C-for-Si substitution at the B20 CoSi(001)‖TaN(0001) (WC type, Ta-terminated) coincidence interface, area per solute 1.54 nm², supercell with 8:21 surface cells, rotation angle 0°, in-plane strains in TaN of -0.5% and -1.5% by r2SCAN meta-GGA (remark: not checked against measurements; an idealized interface, with no sites tried inside the TaN; r2SCAN probably overstates its magnetism; may not be fully relaxed; the host has moments that may be an artifact; the interface was relaxed in a higher electronic state; the solute relaxes over 1 Å off that site) → ΔE_seg for the lowest-energy segregation site, bulk CoSi substitutional reference (negative = attractive) -2.74 eV